Calculated properties

Task: estimate the r2SCAN-L result for BaAg5 (space group F-43m).
Answer: DOS within ~0.2 eV of E<sub>F</sub> 0.673 states/eV per atom

Q: What does r2SCAN0 give for Mg<sub>2</sub>Zn<sub>2</sub>S<sub>3</sub>Se (space group Pm, #6)?
A: The computed energy band gap is 4.4 eV.